Simulation summary

Within ωB97X-D3(BJ), gaseous Ta(NEt)H3⁻ (doublet, anion of: (ethylimido)trihydridotantalum) is found to have a minimum Hirshfeld Nα − Nβ for one terminal H on the central Ta of 0.01 and a maximum Hirshfeld spin population (α − β) of one monoatomic hydrogen ligand on the central tantalum of 0.04.